Gallium-site lithium neighboring gallium-site iron in hexagonal gallium(III) nitride (charge -1, spin 3, about Cs symmetry, nucleus: N with 1 Fe at 1.88 Å, 2 Ga at 1.90 Å and 1 Li at 2.00 Å, 1.88 Å from the atom with the most spin) was studied in HSE06 hybrid DFT (remark: a state with opposed spins is lower; not HSE06's ground state), where its isotropic part of the nitrogen-14 hyperfine tensor equals 4.74 MHz, its axial part b of the ¹⁴N hyperfine interaction (A∥ = a_iso + 2b) equals -0.78 MHz, its CQ(¹⁴N) equals -1.37 MHz, its quadrupole asymmetry parameter equals 0.65, its spin density integrated over the atom's Voronoi cell equals 0.269 electrons and its s contribution to the site's PAW-sphere spin magnetisation equals 0.012 electrons.
Aluminum-site osmium in w-aluminum nitride (charge -1, spin 1, about C3v symmetry, nucleus: N with 4 Al at 1.88 to 1.90 Å, 3.61 Å from the atom with the most spin, mean of 3 alike) was studied in HSE06 hybrid DFT, where its isotropic part of the nitrogen-14 hyperfine tensor equals 1.15 MHz, its axial part b of the ¹⁴N hyperfine interaction (A∥ = a_iso + 2b) equals 0.23 MHz, its CQ(¹⁴N) equals -0.11 MHz, its quadrupole asymmetry parameter equals 0.08, its spin density integrated over the atom's Voronoi cell equals 0.011 electrons and its s contribution to the site's PAW-sphere spin magnetisation equals 0.001 electrons.